binary-encounter-Bethe (BEB) theory on G0W0 levels//ωB97X-D3(BJ) gives gaseous Al(hfac) (name: (hexafluoroacetylacetonato)aluminium) (remark: this method missed its lab check) a maximum total electron ionization cross section σ_max of 20.5 Å².
r2SCAN predicts that a substitutional sodium impurity at the zinc site adjacent to a substitutional sulfur impurity at the oxygen site (Na_Zn–S_O) in ZnO (charge +1, C1 symmetry, local vibrational mode: the 3rd highest of 3 found about its light atoms, an asymmetric Zn-S-Na stretch, in a phonon gap) has a mode kinetic energy fraction on the defect S of 0.61, a fraction of the mode's kinetic energy on a Zn atom 2.31 Å from the defect's S atom of 0.14, a fraction of the mode's kinetic energy on a Na atom 2.71 Å from the defect's S atom of 0.09, a fraction of the mode's kinetic energy on a Zn atom 2.29 Å from the defect's S atom of 0.03, a fraction of the mode's kinetic energy on one O atom 1.72 Å from the defect S atom of 0.02 and an angle between the c axis and the displacement of the defect S atom of 34 degrees.
transition-state theory on rev-vdW-DF2//r2SCAN+rVV10 gives the reaction O-H* + LaCp3 → O-La(C5H5)2* + CpH (first ligand exchange) on hydroxyl-terminated hexagonal La2O3(0001) with a surface OH density of 10.0 nm⁻² (1.20 nm² supercell) (remark: r2SCAN+rVV10 missed its lab check on barriers; a barrierless path may exist; a higher saddle may lie on the way; the products lie above the transition state) a log k (base 10, s⁻¹) referenced to the adsorbed state, T = 100 °C of 5.5, a log k (base 10, s⁻¹) referenced to the adsorbed state, T = 200 °C of 6.9, a log k (base 10, s⁻¹) referenced to the adsorbed state, T = 300 °C of 7.8 and a log k (base 10, s⁻¹) referenced to the adsorbed state, T = 400 °C of 8.5.
HSE06 ΔSCF on r2SCAN+rVV10 geometries predicts that a surface O atom (bonded to Ge, and to Mg of the adsorbate; level with the adsorbate-free surface's top heavy atom) beside the adsorbed product of the step O-H* + MgCp2 → O-Mg(C5H5)* + CpH on Ge(100)-(2×1), with one OH and one H on each dimer, and every OH on the same side of the row (coverage 0.78 per nm²) (remark: its lab check passed, but had no case like this; the product may have lower forms) has an O 1s BE (vs. E_vac of the adsorbate-free surface, one-point calibration to experiment) of 533.71 eV.
r2SCAN on HSE06 geometries gives a substitutional gallium impurity at the zirconium site adjacent to the oxygen vacancy (Ga_Zr–V_O) in monoclinic ZrO2 (charge +2, spin 1/2, on the O site with 3 Zr at a mean 2.09 Å, about C1 symmetry, nucleus: O with 3 Zr at 2.02 to 2.26 Å, 2.54 Å from the atom with the most spin) a ¹⁷O quadrupole coupling constant of -1.56 MHz and a site spin magnetisation (Voronoi-cell integration) of 0.095 electrons.
HSE06 predicts that a substitutional nitrogen impurity at the oxygen site adjacent to a substitutional zinc impurity at the indium site (N_O–Zn_In) in bixbyite In2O3 in Ia-3, no. 206 (charge +3, spin 1/2, on the In site with 6 O at a mean 2.19 Å, about C1 symmetry, nucleus: In with 6 O at 2.11 to 2.29 Å, 3.1 Å from the atom with the most spin) (remark: the isotropic part lacks core polarization) has a ¹¹⁵In HFC tensor principal value closest to zero of 75.5 MHz, an intermediate-magnitude principal value of the ¹¹⁵In hyperfine tensor of 75.9 MHz and a principal ¹¹⁵In hyperfine coupling constant of largest magnitude of 93.5 MHz.
HSE06+D3(BJ) gives a regular O atom near the interface of amorphous Al2O3 on SnO(001) (2.7 Å into the amorphous Al2O3 from interface 1, total charge +1, reaction: O-H → H on another O, sought towards the channel's middle) (remark: one path at one site in one model; not checked against measurements) a barrier for the forward reaction of 0.79 eV, a reverse activation energy of 2.19 eV and a reaction energy of -1.40 eV.
rev-vdW-DF2 predicts that a bilayer of GaSe-type Ga2SSe (Se-Ga-Ga-S from the bottom) on HfS2 in AbC AccA stacking (sites lettered from the bottom, anions in capitals, strained to a common lattice) (remark: not checked against measurements) has a ΔV (top vacuum − bottom vacuum) of -197.8 mV, a frequency of the shearing vibration between rigid layers of 14.9 cm^-1 and a layer-breathing mode (LBM) frequency for rigid layers of 30.2 cm^-1.
DD-RSH-CAM predicts that interstitial Pd in rhombohedral YOF in R-3m (remark: a further charge may be stable; a lower state may be missing; this method missed its lab check) has a lowest stable defect charge state of -2 e.
HSE06-D3(BJ)//r2SCAN+rVV10 gives a neutral S atom on Si's site in H-terminated Si(001)-(2×1) slab with both in-plane lattice constants changed by −3.0% (cell area 2.22 nm²) (remark: a carrier lies partly on the slab's underside; a state is metallic, and so sensitive to the k-mesh; its electronic state is in doubt; its k-points omit Γ, so the gap may be too wide) a calculated gap of the thin slab with its surface states (with S in the top atomic layer, without that site's H) of 0.06 eV.
r2SCAN-D4//ωB97X-D3(BJ) predicts that the gas-phase protolysis Mo(CH2CHCH2)Cp(CO)2 + H2O2 → Mo(OOH)Cp(CO)2 + CH3CHCH2 (remark: the same calculation in ωB97M-V missed its lab check on transition metals' reaction enthalpies) has a heat of reaction ΔH at 298 K of 15.0 kJ/mol.
HSE06-D3(BJ)//r2SCAN+rVV10 gives the etch step *Ge + *OH + HBr(g) → *Ge-Br + H2O(g) (HBr turning OH into H2O; once the site has reacted with 1 HBr) on bare (110) surface of rutile GeO2 (cell area 1.07 nm²) (remark: not checked against measurements; a better way to the gas may need less; sensitive to the slab's thickness) a desorption energy of the gas-phase product of 2.07 eV.
HSE06 predicts that Co_W–H_ad complex in free-standing monolayer 2H-WSe2 (remark: not checked against measurements) has a binding energy E_b (energy cost of separating the pair) for neutral defects of 2.13 eV.
r2SCAN gives Si3Ge in the P-4m2 structure with 1.56% substitution of Ge by Te (1.9×10²⁰ cm⁻³) (ordered alloy, periodically repeated neutral dopants, lattice constants fixed at the undoped r2SCAN values) (remark: not checked against measurements) a mean linear eigenstrain of the cell of 0.052 %, a strain along the c axis if the cell were allowed to relax of 0.142 %, a stress-free strain perpendicular to c of 0.007 %, a lattice strain Δa/a_0 normalised by the number of dopant atoms per unit volume of 2.77 Å3 and a calculated strain-only band gap change ΔE_g on doping of -0.003 eV.
ωB97M-V/SMD//B3LYP-D4 with no outer waters predicts that [Ti(C3H5O3)(OH)(H2O)3]²⁺ in aqueous solution (distorted octahedral, singlet, ligand bound by 1 alcohol O and 1 carboxyl O, protonated at carboxyl O; ligand, in any protonation state: L-lactate) has a HOMO energy of -11.503 eV, a LUMO energy (may be a diffuse state) of -0.612 eV, a ΔE_solv (continuum model) of -874.9 kJ/mol and a dipole moment about the center of mass of 10.55 D.
r2SCAN+rVV10 gives the MoO2Cl2/TiC(100) adsorption system with a bare substrate (undissociated, 0.82 molecules/nm²) a total Bader charge summed over the adsorbate atoms, net of nuclear charge of -1.06 e and a Φ(with adsorbate) − Φ(without adsorbate) of 0.74 eV.
ωB97X-D3(BJ) gives the product complex of the gas-phase protolysis NbCp(CO)4 + HCl → NbCl(CO)4 + CpH (singlet) a S − S(separated reactants) at 298 K and 1 bar of -145.9 J/(mol K) and a Hirshfeld partial charge summed over the first reactant's atoms of 0.32 e.
r2SCAN ΔSCF gives a Ti atom (bonded to 1 O at 1.96 Å, 5 N at 2.02 to 2.35 Å and 1 F at 2.08 Å; bonded to the added F; in the electrode's outer plane) at F on O's site (2.0 Å into the monoclinic ZrO2(010) from the electrode's outer plane) in a stack of monoclinic ZrO2(010) between TiN(001) electrodes with 5.5 more O per nm² (remark: atoms' shifts narrowly missed their lab check; one small model of the interface) a ΔE_B(Ti 2p) relative to the same atom in the defect-free system of -0.24 eV.
r2SCAN-D4/SMD//B3LYP-D4 with no outer waters predicts that the aqueous conversion of [Ta(C6H4O2)2(OH)2]⁻ (distorted octahedral, singlet, ligand bound by 4 phenolic O) to [Ta(C6H4O2)(C6H5O2)(OH)3]⁻ (octahedral, singlet, ligand bound by 3 phenolic O, protonated at phenolic O) (balanced by liquid water; ligand, in any protonation state: catecholate) (remark: not checked against measurements) has a standard Gibbs free energy change at 25 °C of 25.8 kJ/mol.
PBE0-D3(BJ)/SMD//B3LYP-D4 with no outer waters gives the aqueous conversion of [Zr(C2H3O2)2(OH)3]⁻ (distorted pentagonal bipyramidal, singlet, ligand bound by 4 carboxyl O) to [Zr(C2H3O2)2(OH)3(H2O)]⁻ (octahedral, singlet, ligand bound by 2 carboxyl O) (balanced by liquid water; ligand, in any protonation state: acetate) (remark: not checked against measurements) a standard Gibbs free energy change at 25 °C of -5.2 kJ/mol.
optB88-vdW//rev-vdW-DF2 gives the elementary step CH3CH2CCHCCHCH* → CHCHCCHC* + C2H5* on CoSi2(110) with mixed Co/Si termination (remark: not checked against measurements) a Δ_rE for separately adsorbed species of 0.59 eV.
r2SCAN+rVV10 gives initially bare ZrN(100), after adsorbing 14.3 O per nm² (0.84 nm² cell) (remark: a rebuilt layer, which a real surface needn't reach; the slab may be too thin) an average Bader charge before modification on lifted surface Zr bonded to 4 added O of 1.99 e, an average Bader charge after modification on lifted surface Zr bonded to 4 added O of 2.56 e, a mean intact Zr–N back-bond length prior to modification for a raised surface Zr atom that binds 4 added O of 2.293 Å and an average length of the intact Zr–N back bonds after surface modification (lifted surface Zr bonded to 4 added O) of 2.262 Å.
HSE06-D3(BJ)//r2SCAN+rVV10 gives the reaction O-Sn(NMe2)3* + O → O-Sn(NMe2)2(NMeCH2)* + OH (hydrogen abstraction by a radical; following O-H* + Sn(NMe2)4 → O-Sn(NMe2)3* + HNMe2; the grafted Sn is bonded to one O and one OH of the surface) on hydroxylated rutile SnO2 (110) surface with terminal and bridging OH densities of 4.7 and 4.7 nm⁻² respectively (1.29 nm² supercell) (remark: not checked against measurements; its electronic state is in doubt; sensitive to the slab's thickness; the starting surface has a lower form) a ΔE_rxn from the separated reactants to the separated products of -2.06 eV.
PBEsol on rescaled r2SCAN geometries gives the Si_Cu-O_i pair in CuAl2 in I4/mcm, no. 140 (θ phase, supercell of 96 sites, pair separation 5.62 Å, no common host neighbour, O coordinated by 4 Al) (remark: not checked against measurements; the lone Si has another site of nearly the same energy) a pair binding energy (positive when binding is favorable) of -0.036 eV.
r2SCAN+rVV10//rev-vdW-DF2 predicts that the reaction W(CH3)(CH)* → W(CH)* + CH3* on W(110) (remark: the same calculation in rev-vdW-DF2 missed its lab check) has an activation energy (E_a) relative to the adsorbed reactant state of 0.68 eV.
harmonic transition-state theory on optB88-vdW//rev-vdW-DF2 predicts that *CH3CHCH2 → *CH3CCH2 + *H on the Si/Ti-terminated Ti5Si3(0001) facet (remark: the same calculation in rev-vdW-DF2 missed its lab check on barriers; the program warned about an electronic state) has a log10 of the forward rate constant in s⁻¹ at 200 °C of 5.8, a log10 of the forward rate constant in s⁻¹ at 300 °C of 7.0, a log10 of the forward rate constant in s⁻¹ at 400 °C of 7.9, a log10 of the reverse reaction rate per site in s⁻¹ at unit coverages and 300 °C of -3.3 and a log10 of the reaction probability per gas-surface collision at 300 °C of 0.0.
r2SCAN predicts that an O atom (bonded to 2 In and 2 Zn; 2.67 Å from the defect) at an O vacancy holding two H (charge +2; as one H on metal and a hydroxyl; the missing O was bonded to 3 In and 1 Zn; nearest metals In at 2.0 Å, Zn at 2.3 Å, In at 2.4 Å, In at 2.8 Å and Zn at 2.8 Å) in a-In–Ga–Zn–O with cation ratio In:Ga:Zn = 2:1:3 (remark: not checked against measurements; a learned potential made the glass; without the cell's charged background, about 0.2 eV higher per unit of positive charge; with the core hole its sign may differ) has an initial-state chemical shift of the O 1s binding energy from its mean in the defect-free film of 0.50 eV and an O 1s binding energy shift in the initial-state approximation, relative to the same atom without the defect of 0.49 eV.
HSE06//r2SCAN+rVV10 gives AlN(0001), with OH on three in four of the top Al atoms and H2O on the rest, after replacing 9.0 OH per nm² by Br (1.00 nm² cell) (remark: a rebuilt layer, which a real surface needn't reach; the polar slab has an unscreened field; the starting surface has a lower form) a vacuum-referenced VBM of the slab's upper half of -7.77 eV and a conduction band edge of the slab's upper half on the absolute (vacuum) scale of -3.44 eV.
harmonic transition-state theory on optB88-vdW//rev-vdW-DF2 predicts that the reaction Co(iPr-amd)2* → Co(iPr-amd)* + iPr-amd* on Co/Si-terminated CoSi(100) precovered with 10.2 H per nm² (1.56 nm² cell, iPr-amd: N,N'-diisopropylacetamidinate) (remark: the same calculation in rev-vdW-DF2 missed its lab check on clean surfaces' barriers; only an estimate, as no saddle converged; may be too fast, as any rise to the separated fragments isn't counted) has a log10 of the reactive sticking coefficient at 300 °C, neglecting site blocking by the layer of 0.0.
G0W0@ωB97X-D3(BJ)//ωB97X-D3(BJ) gives gaseous MoO(NMe2) (name: (dimethylamido)oxomolybdenum) (remark: not checked against measurements) a negative of the energy of occupied level 19 relative to vacuum, counted from the highest, degenerate levels grouped of 20.6 eV, a negative of the energy of occupied level 20 relative to vacuum, counted from the highest, degenerate levels grouped of 23.5 eV, a negative of the energy of occupied level 21 relative to vacuum, counted from the highest, degenerate levels grouped of 26.8 eV and a negative of the energy of occupied level 22 relative to vacuum, counted from the highest, degenerate levels grouped of 28.0 eV.
BEEF-vdW on rescaled rev-vdW-DF2 geometries predicts that an interstitial N atom beneath the NiAl(100) surface with Al termination (1.5 nitrogen atoms per nm², in the most stable of the sites lying 2.15 to 4.3 Å under the surface) (remark: the same calculation in rev-vdW-DF2 missed its lab check on pure metals) has a ΔE relative to on-surface N of 2.80 eV.
transition-state theory on HSE06-D3(BJ)//r2SCAN+rVV10 with a CCSD(T) cluster correction gives the reaction I* + H* → HI(g) (recombinative desorption) at two bonded surface atoms (Si-I and Ge-H) on otherwise H-covered Si(110) (1.25 nm² cell) (remark: r2SCAN+rVV10 missed its lab check on barriers; the products lie above the transition state; the saddle may be that of another motion) a decadic logarithm of the unimolecular rate constant in s⁻¹ for barrier crossing at 400 °C of -6.4, a decadic logarithm of the unimolecular rate constant in s⁻¹ for barrier crossing at 600 °C of -1.8, a decadic logarithm of the unimolecular rate constant in s⁻¹ for barrier crossing at 800 °C of 1.0 and a decadic logarithm of the unimolecular rate constant in s⁻¹ for barrier crossing at 1000 °C of 2.9.